First-principles data

| Compound | System | Functional | Remark | Result |
|---|---|---|---|---|
| α-cristobalite SiO2(101) with 4.9 Q³ silanols/nm² | adsorbed product of the step O-HfCl3* + O → O-HfOCl2* + Cl (earlier: HfCl4 binds at O-H and loses Cl as HCl), adsorbate coverage of 0.61 per nm² | r2SCAN on r2SCAN+rVV10 geometries | the product may have lower forms | shift of the vacuum level by the adsorbate (relative to the adsorbate-free surface) 0.29 eV |
| otherwise hydrogen-saturated 2×1 silicon (001) surface | band of the bend of CH bonded to C and Si (the highest in wavenumber of 3 such; one mode per cell) at the reacting site after the step C2H2(g) → C2H2* (at the two atoms of one dimer (bare Si and bare Si)), computational cell 2.4 nm² in area | rev-vdW-DF2 | the product may have lower forms | harmonic wavenumber 1210 cm-1 |
| rutile TiO2 | (100) film clamped to the lattice of SnO2, space group Pnn2, the ideal rutile cell's axes | PBEsol on r2SCAN+rVV10 geometries | not checked against measurements | mean Born effective charge of Ti along a 5.61 e; mean Born effective charge of Ti along b 6.41 e; mean Born effective charge of Ti along c 5.74 e; mean Born effective charge of O along a -2.81 e; mean Born effective charge of O along b -3.20 e; mean Born effective charge of O along c -2.87 e |
| amorphous indium gallium zinc oxide with an atomic ratio of In:Ga:Zn = 2:1:2 | In atom (bonded to 5 O; 2.70 Å from the defect) at interstitial H (charge -1; as a hydroxyl; nearest metals In at 2.6 Å, Zn at 2.7 Å, In at 2.7 Å, In at 2.7 Å and In at 2.8 Å) | r2SCAN meta-GGA | not checked against measurements; a learned potential made the glass; it may ionize in a larger cell; metals trap two of the electrons, and in HSE06 such forms are almost never as stable as charge +1; includes a lasting rearrangement of the glass; without the cell's charged background, about 0.2 eV higher per unit of positive charge; with the core hole its sign may differ | initial-state In 1s binding-energy shift (relative to its element's mean in the defect-free film) -0.34 eV; initial-state In 1s binding-energy shift (relative to the same atom without the defect) -0.16 eV |
| α-alumina | carbon–gallium defect pair (C_O–Ga_Al), charge -2, atom: Al with 3 O at 1.77 to 1.84 Å and 1 C at 1.99 Å, part of the defect | PBEsol ΔSCF on r2SCAN geometries | such values missed their lab check, which had only other elements | core-level Al 2p binding-energy shift (relative to the perfect crystal) -1.38 eV |
| one Ni atom on free-standing monolayer 1H-MoS2 with a 21.8° tilt boundary of pentagons and heptagons, with Mo-Mo bonds | - | rev-vdW-DF2 on r2SCAN+rVV10 geometries | the same calculation in r2SCAN+rVV10 missed its lab check | binding energy (at its deepest site, against the free atom, positive if bound) 4.84 eV; energy relative to the free atom (at the transition state for passing through) -3.77 eV; energy relative to an adatom on the pristine sheet (at its deepest site) -1.42 eV; energy relative to an adatom on the pristine sheet (at the transition state for passing through) -0.34 eV |
| gaseous NiCl2(PH3)⁺ | doublet, cation of: dichloro(phosphine)nickel | ωB97X-D3(BJ) | - | shortest Ni-Cl distance (center to ligand) 2.030 Å; longest Ni-Cl distance (center to ligand) 2.052 Å; Ni-P distance 2.141 Å; Cl-Ni-Cl angle 178 degrees; smallest Cl-Ni-P angle 84 degrees; largest Cl-Ni-P angle 94 degrees |
| CH3 overlayer on tetragonal MoSi2(110) (mixed Mo/Si termination) | slab area 1.25 × 10⁻¹⁴ cm² per cell | optB88-vdW//rev-vdW-DF2 | not checked against measurements; lies above a mixture of thinner and denser layers in rev-vdW-DF2 | mean adsorption energy per adsorbate (negative if bound) (3.2 per nm²) -1.99 eV |
| amorphous InGaZnO4 cooled from the melt at 270 K/ps | Ga atom (bonded to 4 O; to 5 O without the defect; 2.34 Å from the defect) at an O vacancy holding one H (charge -1; as H on metal; the missing O was bonded to 2 In and 2 Ga; nearest metals Ga at 1.8 Å, Ga at 2.3 Å, In at 2.5 Å, Zn at 3.4 Å and In at 3.5 Å) | LAK on r2SCAN geometries | such values missed their lab check; a learned potential made the glass; the structure isn't a minimum in HSE06; it may ionize in a larger cell; metals trap two of the electrons, and in HSE06 such forms are almost never as stable as charge +1; includes a lasting rearrangement of the glass | quadrupole coupling C_Q of ⁷¹Ga -22.6 MHz |
| GaN (P63mc) with Ge on 2.08% of the Ga sites (9.2×10²⁰ cm⁻³) | periodic array of neutral dopants, at the undoped r2SCAN lattice, no spin-orbit coupling | r2SCAN meta-GGA | the same calculation in HSE06 missed its lab check | theoretical change in the band gap (undoped host with as many electrons in jellium) -0.017 eV; rise of the absorption edge (undoped host with as many electrons in jellium) 1.316 eV; optical effective mass (undoped host with as many electrons in jellium) 0.419 m_e; unscreened plasma energy (undoped host with as many electrons in jellium) 1.73 eV |
| isolated neutral P–Sn atom pair | energetically lowest electronic state obtained | scalar-relativistic r2SCAN | - | highest occupied orbital energy (0.25 Å apart) -5.81 eV; highest occupied orbital energy (0.3 Å apart) -7.60 eV; highest occupied orbital energy (0.35 Å apart) -3.49 eV; highest occupied orbital energy (0.4 Å apart) -1.45 eV; highest occupied orbital energy (0.45 Å apart) -1.05 eV; highest occupied orbital energy (0.5 Å apart) -2.09 eV |
| near-interface N dangling bond back-bonded to two Si for Si3N4 on polar GaN faces | 2.7 Å into the amorphous Si3N4 from interface 1, the Ga face, (0001), of GaN against Si3N4, total charge 0, reaction: N-H + H′2 → N-H′ + HH′ | RPBE | one path at one site in one model; the bonds that change differ from those named; not checked against measurements | reaction energy (final less initial state) -1.11 eV |